Simulation summary

1. amorphous indium gallium oxide with an atomic In:Ga ratio of 3:1, O atom (bonded to 1 In and 2 Ga; 3.86 Å from the defect) at an O vacancy (charge +2; the missing O was bonded to 3 In and 1 Ga; nearest metals In at 2.2 Å, Ga at 2.3 Å, In at 2.3 Å, In at 2.8 Å and Ga at 3.1 Å): r2SCAN (remark: such values missed their lab check; a learned potential made the glass) ¹⁷O quadrupole coupling constant (C_Q) 5.56 MHz, EFG tensor asymmetry 0.23
2. gas-phase dissociative electron attachment e⁻ + Si(vinyl)Cl → SiCl + C2H3⁻: B2GP-PLYP-D3(BJ)//ωB97X-D3(BJ) (remark: not checked against measurements) reaction threshold energy from thermochemistry at 0 K 2.99 eV
3. gaseous Zr(MeCp)2(OMe)⁻, singlet, anion of: methoxobis(methylcyclopentadienyl)zirconium: r2SCAN-D4//ωB97X-D3(BJ) (remark: more diffuse functions might bind the anion more) singlet-to-triplet electronic energy change 0.21 eV
4. c-silicon, platinum–oxygen complex (Pt_Si–O_i), charge -1, spin 1/2, about Cs symmetry, nucleus: Si with 4 Si at 2.36 to 2.37 Å, 5.92 Å from the atom with the most spin, mean of 2 alike: r2SCAN on HSE06 geometries (remark: sensitive to the k-mesh) ∫(ρ↑ − ρ↓) dV over the atom's Voronoi cell 0.035 electrons
5. added Na atom in a-Al2SiO5, charge q = +1, average of all cells: RPA on r2SCAN's orbitals (remark: not checked against measurements; a learned potential made the glass; from 1 of 2 cells) ΔEm relative to r2SCAN for migration 10 Å from the lowest site -0.02 eV
6. amorphous MoO3, OH coverage 4.1 nm⁻² (native MoOx model), reaction aniline → C6H7N(H)* (in which the surface's O-H bond parts, with what it took from the surface in brackets), 1.46 nm² slab cell, gas phase at 10 Pa: transition-state theory on optB88-vdW//r2SCAN+rVV10 (remark: r2SCAN+rVV10 missed its lab check on sticking probabilities; an electron probably moves on adsorption; no saddle was found; one patch of a glass that a learned potential made; the adsorbed molecule is an ion) log10 of the site-normalised forward rate (s⁻¹) at 250 °C, reverse step neglected 4.4
7. bare Ru(0001), (cyclopentadienyl)trimethoxohafnium adsorbed on a full inhibitor layer of bis(dimethylamino)dimethylsilane (bound by SiMe2(NMe2)2 → SiC6H17N2* + ½ H2; 1.9 per nm²), 1.57 nm² cell: r2SCAN+rVV10 (remark: not checked against measurements) adsorption energy of the intact molecule, negative when bound -0.78 eV
8. uncovered Cu(111) substrate, one impact of a neutral 15 eV Ar atom, target at 0 K, bombarded at normal incidence, line of incidence 0.71 and 1.90 Å from two Cu atoms in the top surface plane, depth zero at the highest host atom, negative on the vacuum side: r2SCAN molecular dynamics (remark: one trajectory, not a mean) slab KE at t = 174.8 fs 3.76 eV
9. the gas-phase reaction GaMe2(OEt) → GaMe(OEt) + Me: a collision-limit estimate on ωB97M(2)//PBE0-D3(BJ) (remark: not checked against measurements) common logarithm of an upper bound on the high-pressure-limit rate constant in s⁻¹ at 200 °C -16.5, common logarithm of an upper bound on the high-pressure-limit rate constant in s⁻¹ at 300 °C -10.4, common logarithm of an upper bound on the high-pressure-limit rate constant in s⁻¹ at 400 °C -6.1
10. an isolated pair of neutral Co and Nb atoms, lowest electronic state found, head-on collision, by centre-of-mass energy: scalar-relativistic r2SCAN (remark: not checked against measurements) r_min at 300 eV 0.796 Å, r_min at 1000 eV 0.597 Å, r_min at 3000 eV 0.4172 Å
11. one La interstitial in organosilicate glass (SiCOH) with one CH3 per Si, charge q = +1, average of all cells: r2SCAN (remark: the glass is a bond-switching model) Bader net charge qB of La at the initial site of the migration path 2.11 e, M_tot at the migration IS 0 μ_B, distance from La to its nearest atom at the start of migration 2.16 Å, strain energy of the glass in the initial state of migration 7.58 eV
12. dangling bond of N3≡Ga• type near the SiO2 interface with both polar faces of GaN, 0.7 Å into the GaN from interface 1, the Ga face, (0001), of GaN against SiO2, total charge 0, reaction: among the atoms of Ga• + HF, a step that breaks N-Ga, Ga-F and O-H and forms Ga-H, Ga-F and Ga-O: r2SCAN+rVV10 + transition-state theory with a kT/h prefactor (remark: one path at one site in one model; a more direct path may be much lower; more than one step, with one saddle converged; not checked against measurements) log10(k_forward [s⁻¹]), ZPE included, at 125 °C -6.8, log10(k_forward [s⁻¹]), ZPE included, at 400 °C 1.5, log10 k_−1 (k_−1 in s⁻¹, reverse step, ZPE-corrected) at 125 °C 6.8, log10 k_−1 (k_−1 in s⁻¹, reverse step, ZPE-corrected) at 400 °C 9.5
13. δ-Ni2Al3 [P-3m1], (11-20) top surface, current in that plane and perpendicular to [0001], single crystal with fully diffuse surfaces: r2SCAN + a Boltzmann size-effect model (remark: not checked against measurements; its bulk resistivity comes from a calculation that missed its lab check) film resistivity ρ at t = 5 nm, T = 295 K 13.3 μΩ-cm, film resistivity ρ at t = 10 nm, T = 295 K 9.49 μΩ-cm, film resistivity ρ at t = 20 nm, T = 295 K 7.15 μΩ-cm
14. single rhodium adatom on a suspended hexagonal SiO2 bilayer without defects: rev-vdW-DF2 on r2SCAN+rVV10 geometries (remark: the same calculation in r2SCAN+rVV10 missed its lab check) binding energy at the global-minimum site with respect to the free atom, positive if bound 0.84 eV, saddle-point energy for permeation relative to the free atom -0.61 eV
15. a-Si3N4 with 4.3 NH2/nm² and 4.3 NH/nm², reaction N-H* + HfCl4 → N-HfCl3* + HCl at a full inhibitor layer of pivalic acid (bound by tBuCOOH + NH2* → C5H9O2* + NH3; 3.4 per nm²), less one molecule per cell,, 1.16 nm² slab cell, gas phase at 10 Pa: transition-state theory on rev-vdW-DF2//r2SCAN+rVV10 (remark: not checked against measurements; from a constrained structure, not a true saddle; its edge-sharing tetrahedra may be unusually reactive; one patch of a glass that a learned potential made; the slab has a lower form; the true top may be higher; with estimated vibrations) log10 of the site-normalized net reaction rate in s⁻¹ at 150 °C, with competing channels neglected -10.5, log10 of the site-normalized net reaction rate in s⁻¹ at 250 °C, with competing channels neglected -8.8, log10 of the site-normalized net reaction rate in s⁻¹ at 350 °C, with competing channels neglected -7.7
16. cadmium-doped wurtzite ZnO (25% of cation sites), fully relaxed, single Zn36Cd12O48 SQS: HSE06 (remark: not checked against measurements) longitudinal sound velocity v33^D 5.83 km s⁻¹